Calculated properties

Zr3PtCu2Al3 intermetallic in P-62m by EAM (force field) (remark: doubtful: it relaxed to a cell whose proportions differ from the given one's by over 8%) => softest optical mode frequency at q = 0 (negative if unstable) 62.54 cm⁻¹
WSi3C4 in Amm2, -3% biaxial strain in the (001) plane by DFT (PBEsol) => density of states within about 0.2 eV of the Fermi energy 0.301 states/eV per atom, strain energy 19.40 meV atom⁻¹, average in-plane normal stress (+ tensile, − compressive) -10.12 GPa